With r²SCAN+rVV10 with HSE06 band edges, we obtain for an O-on-Sb substitution in LaSrSbTe (R3m, rhombohedral) (in the growth that favours it most) a formation energy (charge +1, Fermi level at VBM) of 0.32 eV and a formation energy (charge 0, Fermi level at VBM) of 1.22 eV.
Calculations on a neutral Ge vacancy in ZnGeO3 (Pnma) (Ge-rich) with r2SCAN yield a defect formation energy of 9.63 eV.
With HSE06, we obtain for a Si-on-Hf substitution complexed with a Zr-on-Hf substitution in m-hafnia a (1+/0) CTL above the VBM of 0.70 eV, a (1+/0) CTL below the CBM of 4.98 eV, a (0/1-) CTL above the VBM of 4.72 eV and a (0/1-) CTL below the CBM of 0.97 eV.
Calculations on a Sb-on-Ge substitution in CuY<sub>3</sub>GeS<sub>7</sub> (P6<sub>3</sub>, hexagonal) with r²SCAN with HSE06 band edges yield a zero-phonon transition energy for hole capture by the q = 0 defect of 1.59 eV, a d<sub>FC</sub> (hole capture, initial charge state 0) of 0.50 eV, a mean phonon energy ħω for hole capture at q = 0 of 31 meV, a lower bound on the HR factor for hole capture at charge 0 of 15.7, a classical activation barrier to radiationless hole capture at a centre of charge 0 of 0.60 eV and an E<sub>em</sub> (radiative h⁺ capture, initial charge 0) of 1.09 eV.